{"compound": "LaMg5Ge2", "space_group": "Immm", "method": "r²SCAN", "plasma frequency [eV]": 3.29, "rms Fermi velocity [×10⁵ m/s]": 5.39, "resistivity times mean free path [×10⁻¹⁶ Ω m²]": 26.7, "lowest plasma frequency [eV]": 2.11, "highest plasma frequency [eV]": 4.02, "resistivity times mean free path along best axis [×10⁻¹⁶ Ω m²]": 19.9}
{"compound": "AgCr2Te4", "space_group": "Fd-3m", "method": "r2SCAN+rVV10", "field gradient's asymmetry (Te)": 0.00}
{"compound": "Sr3O2(AsO4)", "space_group": "Cmc2_1", "method": "r2SCAN shifted to the HSE06 gap", "refractive index at 589 nm (along a)": 1.74, "refractive index at 589 nm (along b)": 1.72, "refractive index at 589 nm (along c)": 3.08}
{"compound": "FeIrO4", "space_group": "I41md", "method": "r2SCAN+U", "sizes of spin moments (with spin-orbit coupling, Fe) [μB]": 3.88, "sizes of spin moments (with spin-orbit coupling, Ir) [μB]": 0.39}
{"compound": "K7O2I2Cl", "space_group": "I4/mmm", "method": "HSE", "calculated least direct gap [eV]": 2.45, "calculated band gap with spin-orbit coupling [eV]": 2.44, "calculated least direct gap with spin-orbit coupling [eV]": 2.44}
{"compound": "MgAu5Zn4", "space_group": "P4/mmm", "method": "r²SCAN", "absorption of a small sphere in water (400 to 700 nm) [μm²/μm³]": 12, "absorption of a small sphere in water (700 to 1350 nm) [μm²/μm³]": 2.1}
{"compound": "HfGe2O6", "space_group": "C2/c", "method": "HSE", "calculated band gap [eV]": 5.96}
{"compound": "RbVO(P2O7)", "space_group": "P21/c", "method": "HSE", "calculated band gap [eV]": 3.49}
{"compound": "zinc blende CdS", "method": "r²SCAN", "gap slope with pressure [meV/GPa]": 38.0, "calculated gap slope with log volume [eV]": -2.30, "calculated least direct gap slope with log volume [eV]": -2.30, "hydrostatic bulk modulus [GPa]": 60.5, "measured": "CdS (P63mc): pressure slope of the gap 45 meV/GPa; CdS (wurtzite, P63mc): bulk modulus 62 GPa (298 K)"}
{"compound": "Al2Se2ICl", "space_group": "Cm", "method": "HSE", "calculated band gap [eV]": 2.82}
{"compound": "Sc7GaS5", "space_group": "Cmcm", "method": "r²SCAN", "resistivity times mean free path along worst axis [×10⁻¹⁶ Ω m²]": 33.4}
{"compound": "RbNaPtF6", "space_group": "P312", "method": "r2SCAN shifted to the HSE06 gap + spin-orbit coupling", "refractive index at long wavelengths": 1.47, "electronic permittivity": 2.15, "refractive index at 589 nm": 1.48, "birefringence at long wavelengths": 0.009, "birefringence at 589 nm": 0.010, "Abbe number": 54}